{"compound": "Ge-doped α-Ga2O3 (R-3c) with 6.25% of the Ga sites substituted (2.6×10²¹ cm⁻³)", "system": "neutral dopants in a periodic supercell, undoped r2SCAN lattice parameters, without SOC", "method": "LAK on r2SCAN geometries", "remark": "not checked against measurements", "Fermi energy measured from the bottom of the conduction band for rigid filling of the undoped host bands with as many electrons [eV]": 1.784, "rigid-band DOS at EF of the host at the same n-type carrier concentration [per eV per cm³]": 3e+21}
{"compound": "2H-CdS (P6₃mc) with Br substituting for 1.39% of the S, 2.8×10²⁰ cm⁻³", "system": "ordered doping with neutral centers, lattice parameters constrained to undoped r2SCAN+rVV10 values, excluding spin-orbit coupling", "method": "LAK on r2SCAN geometries", "remark": "not checked against measurements", "Fermi energy above the conduction band edge for jellium doping of the pure host to the same electron density [eV]": 0.625}
{"compound": "MgZnO2 (Pmc2₁) containing 6.6×10²⁰ cm⁻³ Cl dopants on O sites (Cl occupancy of 1.56% of the O sites)", "system": "ordered alloy, periodic array of neutral dopants, site beside 2 Mg and 2 Zn, at the undoped r2SCAN lattice, site symmetry m, no spin-orbit coupling", "method": "LAK on r2SCAN geometries", "remark": "not checked against measurements; another form is close in energy, and other methods may prefer it", "Fermi energy measured from the bottom of the conduction band for rigid filling of the undoped host bands with as many electrons [eV]": 0.740, "rigid-band DOS at EF of the host at the same n-type carrier concentration [per eV per cm³]": 1.6e+21}
{"compound": "anatase TiO2:Cl (I41/amd) with Cl_O on 3.12% of O sites, 1.8×10²¹ cm⁻³", "system": "neutral dopants in periodic images, cell of undoped host at r2SCAN, Cs, no SOC", "method": "r²SCAN", "remark": "not checked against measurements", "Fermi energy above the conduction band edge for jellium doping of the pure host to the same electron density [eV]": 0.450}
{"compound": "MgZnO2 (Pmc21) with Ce on 6.25% of the Mg sites (1.3×10²¹ cm⁻³)", "system": "ordered alloy, periodic array of neutral dopants, at the undoped r2SCAN lattice, no spin-orbit coupling", "method": "TASK on r2SCAN geometries", "remark": "not checked against measurements", "Fermi energy above the conduction band edge for jellium doping of the pure host to the same electron density [eV]": 1.032}
{"compound": "heavily Te-doped GaAlAs2 (P-4m2) with 1.56% substitution on the As sublattice (3.4×10²⁰ cm⁻³)", "system": "atomically ordered alloy, neutral dopants on a regular lattice, r2SCAN cell of the dopant-free crystal, SOC off", "method": "r²SCAN", "remark": "not checked against measurements; the sampled k-points may miss some valleys", "Fermi energy EF above the conduction-band minimum (CBM) [eV]": 0.349}
{"compound": "Ge-doped InGaZnO4 (R3m, 11.1% of Zn sites substituted, 1.4×10²¹ cm⁻³)", "system": "non-SOC calculation, crystal with distinct Ga and Zn layers, ordered array of charge-neutral dopants, local symmetry Cs, undoped lattice constants from r2SCAN", "method": "LAK on r2SCAN geometries", "remark": "not checked against measurements", "Fermi energy EF above the conduction-band minimum (CBM) [eV]": 1.838}
{"compound": "heavily doped ZnTe (F-43m) with 1.56% substitution of Te by Cl ([Cl] = 2.8×10²⁰ cm⁻³)", "system": "ordered doping with neutral centers, lattice parameters constrained to undoped r2SCAN+rVV10 values, excluding spin-orbit coupling", "method": "TASK on r2SCAN geometries", "remark": "not checked against measurements", "Fermi energy measured from the bottom of the conduction band for rigid filling of the undoped host bands with as many electrons [eV]": 0.389, "rigid-band DOS at EF of the host at the same n-type carrier concentration [per eV per cm³]": 2.8e+21}
{"compound": "Hf-doped α-Ga2O3 (R-3c) with 3.12% of the Ga sites substituted (1.3×10²¹ cm⁻³)", "system": "neutral dopants in a periodic supercell, undoped r2SCAN lattice parameters, without SOC", "method": "LAK on r2SCAN geometries", "remark": "not checked against measurements", "Fermi energy above the conduction band edge for jellium doping of the pure host to the same electron density [eV]": 1.261}
{"compound": "rutile GeO2:F (P42/mnm) with F_O on 2.08% of O sites, 1.5×10²¹ cm⁻³", "system": "neutral dopants in a periodic supercell, undoped r2SCAN lattice parameters, without SOC", "method": "TASK on r2SCAN geometries", "remark": "not checked against measurements", "Fermi energy measured from the bottom of the conduction band for rigid filling of the undoped host bands with as many electrons [eV]": 1.215, "rigid-band DOS at EF of the host at the same n-type carrier concentration [per eV per cm³]": 2.4e+21}
{"compound": "heavily doped GaP (F-43m) with 1.56% substitution of P by Te ([Te] = 3.9×10²⁰ cm⁻³)", "system": "neutral dopants in a periodic supercell, undoped r2SCAN lattice parameters, without SOC", "method": "LAK on r2SCAN geometries", "remark": "not checked against measurements; the sampled k-points may miss some valleys", "Fermi energy above the conduction band edge for jellium doping of the pure host to the same electron density [eV]": 0.138}
{"compound": "I-doped ZnTe (F-43m, 6.25% of Te sites substituted, 1.1×10²¹ cm⁻³)", "system": "ordered doping with neutral centers, lattice parameters constrained to undoped r2SCAN+rVV10 values, excluding spin-orbit coupling", "method": "TASK on r2SCAN geometries", "remark": "not checked against measurements; the sampled k-points may miss some valleys", "Fermi energy above the conduction band edge for jellium doping of the pure host to the same electron density [eV]": 0.592}
{"compound": "rhombohedral (R3m) InGaZnO4 in which 4% of the Zn is replaced by W ([W] = 4.9×10²⁰ cm⁻³)", "system": "Ga and Zn in different layers, q = 0 dopant with periodic images, r2SCAN lattice of the undoped host, site point group 3m, no SOC", "method": "LAK on r2SCAN geometries", "remark": "not checked against measurements", "Fermi energy EF above the conduction-band minimum (CBM) [eV]": 1.091}
{"compound": "MgZnO2 (Pmc21) with Al on 3.12% of the Zn sites (6.6×10²⁰ cm⁻³)", "system": "ordered alloy, periodic array of neutral dopants, at the undoped r2SCAN lattice, no spin-orbit coupling", "method": "LAK on r2SCAN geometries", "remark": "not checked against measurements", "Fermi energy above the conduction band edge for jellium doping of the pure host to the same electron density [eV]": 0.741}
{"compound": "As-substituted ZnO (P63mc, Zn-site dopant fraction 6.25%, dopant concentration 2.6×10²¹ cm⁻³)", "system": "neutral dopants in periodic images, cell of undoped host at r2SCAN, Cs, no SOC", "method": "HSE06 on r2SCAN geometries", "remark": "not checked against measurements", "Fermi energy above the conduction band edge for jellium doping of the pure host to the same electron density [eV]": 1.854}
{"compound": "cubic SrTiO3 (Pm-3m) with Ce on 6.25% of the Sr sites (1.0×10²¹ cm⁻³)", "system": "periodic array of neutral dopants, at the undoped r2SCAN lattice, no spin-orbit coupling", "method": "LAK on r2SCAN geometries", "remark": "not checked against measurements; forms that distort the whole host were lower", "Fermi energy EF above the conduction-band minimum (CBM) [eV]": 0.151}
{"compound": "heavily doped CdTe (F-43m) with 6.25% substitution of Te by Br ([Br] = 9.0×10²⁰ cm⁻³)", "system": "ordered doping with neutral centers, lattice parameters constrained to undoped r2SCAN+rVV10 values, excluding spin-orbit coupling", "method": "HSE06 on r2SCAN geometries", "remark": "not checked against measurements; the sampled k-points may miss some valleys", "Fermi energy above the conduction band edge for jellium doping of the pure host to the same electron density [eV]": 1.227}
{"compound": "β-Ga2O3 (C2/m) with I on 5.56% of the O sites (3.2×10²¹ cm⁻³)", "system": "periodic array of neutral dopants, site beside 3 Ga (1 of them tetrahedral), at the undoped r2SCAN lattice, no spin-orbit coupling", "method": "TASK on r2SCAN geometries", "remark": "not checked against measurements", "Fermi energy above the conduction band edge for jellium doping of the pure host to the same electron density [eV]": 1.837}
{"compound": "S-doped AlAs (F-43m, 6.25% of As sites substituted, 1.4×10²¹ cm⁻³)", "system": "neutral dopants in a periodic supercell, undoped r2SCAN lattice parameters, without SOC", "method": "LAK on r2SCAN geometries", "remark": "not checked against measurements", "Fermi energy EF above the conduction-band minimum (CBM) [eV]": 0.439}
{"compound": "wurtzite CdS (P63mc) with Al on 6.25% of the Cd sites (1.2×10²¹ cm⁻³)", "system": "periodic array of neutral dopants, at the undoped r2SCAN+rVV10 lattice, no spin-orbit coupling", "method": "TASK on r2SCAN geometries", "remark": "not checked against measurements; the Fermi level is uncertain", "Fermi energy EF above the conduction-band minimum (CBM) [eV]": 1.181}
{"compound": "Te-doped GaP (F-43m, 6.25% of P sites substituted, 1.5×10²¹ cm⁻³)", "system": "neutral dopants in a periodic supercell, undoped r2SCAN lattice parameters, without SOC", "method": "TASK on r2SCAN geometries", "remark": "not checked against measurements", "Fermi energy measured from the bottom of the conduction band for rigid filling of the undoped host bands with as many electrons [eV]": 0.314, "rigid-band DOS at EF of the host at the same n-type carrier concentration [per eV per cm³]": 9.7e+21}